DFT (PBEsol) gives Hg₂Mg₃Se₃Te₂ (space group Cm) an electron band mass of 0.09 m_0.
r2SCAN meta-GGA predicts that I₄KRb₃ (space group Cmmm) has an electron band mass of 0.35 m_0.
HSE06 hybrid DFT gives Cu₂MgSSe₃Si (space group Cm) ((001) biaxial strain, ε∥ = +1.6%, ε⊥ = 0) an electron band mass of 0.19 m_0.
DFT (PBEsol) predicts that Ba₃GeO₄ (space group P4/mmm) has an electron band mass of 0.30 m_0.
BEEF-vdW gives Cl₆PbPd (space group R3̄m) (remark: doubtful: it relaxed to a cell whose proportions differ from the given one's by over 8%) an electron band mass of 0.43 m_0.
DFT (PBEsol) predicts that F₂STh (space group Pmmn) (remark: doubtful) has an electron band mass of 1.72 m_0.
HSE06 hybrid DFT gives Cs2KHS2O8 (space group C2/m) (on the lattice of Cs2KHSe2O8) an electron band mass of 0.51 m_0.
EV93 predicts that AlBGaP₃ (space group Imm2) has an electron band mass of 0.39 m_0.